PET-MAD-S 1.6 (machine-learned potential) predicts that WHfSi₄ (F222, No. 22) has an E_f of -0.3 eV per atom.